- Br4 Cd3 F2 (#139), +1.6% biaxial strain in the (001) plane: SevenNet-0 (machine-learned potential) mean atomic volume 32.3 Å3/atom
- Te2 Ti1, 2D slab: r²SCAN work function φ 4.97 eV